Simulation summary

Formula & Theory & Remark & Result \\
\hline
PaAs(100)/Cu(100) stack & r2SCAN+rVV10 & - & interface separation energy 2.30 J/m^2; minimum distance across the interface d_min 2.54 Å; work function of PaAs minus that of Cu -1.26 eV \\
Na2O(111)/CuGaSe2(101), lattice match 2 & r2SCAN+rVV10 with HSE06 band edges & - & VBM of Na2O relative to CuGaSe2 -0.359 eV; CBM of Na2O relative to CuGaSe2 1.87 eV \\
Fd-3m Ag2MoO4(110) on F-43m BAs(110) & r2SCAN+rVV10 & - & interface separation energy 1.53 J/m^2; minimum distance across the interface d_min 1.41 Å; dipole-induced potential shift at the interface 0.327 eV \\
Au(111) coating on LaOBr(001) & r2SCAN+rVV10 & - & interfacial spacing d 3.19 Å \\
δ-NbN(100)/rhombohedral GeTe(11-20) stack & r2SCAN+rVV10 & - & minimum distance across the interface d_min 2.13 Å; dipole-induced potential shift at the interface -1.60 eV \\
Bi2Se3(0001)/GaAs(111)B stack & r2SCAN+rVV10 & - & interface separation energy 0.164 J/m^2; minimum distance across the interface d_min 2.53 Å; dipole-induced potential shift at the interface -0.352 eV \\
I41/amd TiO2(101) on Fm-3m PbSe(110) & r2SCAN+rVV10 & - & interface separation energy 0.400 J/m^2; minimum distance across the interface d_min 2.53 Å; dipole-induced potential shift at the interface 0.529 eV \\
cubic CuI(110)/MoSe2(0001) stack, lattice match 2 & r2SCAN+rVV10 & - & interface separation energy 0.212 J/m^2; minimum distance across the interface d_min 3.73 Å; dipole-induced potential shift at the interface -0.167 eV \\
Pd2Si/GaSb(001) interface & r2SCAN with HSE06 band edges & this method failed a lab check: a barrier's change between two contacts on one III–V crystal; this method failed a lab check: a barrier's change between two nitrides or other such compounds on Si or Ge & Schottky barrier Φn 0.354 eV; Schottky barrier Φp 0.183 eV \\
ScAlN2(100) [wurtzite (11-20)] contacted by NiSb2(010) & r2SCAN+rVV10 with HSE06 band edges & this method failed a lab check: a barrier's change between two metals on one substrate & Schottky barrier Φn 2.51 eV; Schottky barrier Φp 1.70 eV \\
Co2Si(001)/Nb2O5(100) stack & r2SCAN+rVV10 & this method failed a lab check: work of separation & interface separation energy 1.42 J/m^2 \\
Co2FeAl(110)/CrSb(10-10) stack & r2SCAN+rVV10 & - & interface separation energy 2.82 J/m^2; minimum distance across the interface d_min 2.45 Å; work function of Co2FeAl minus that of CrSb -0.204 eV \\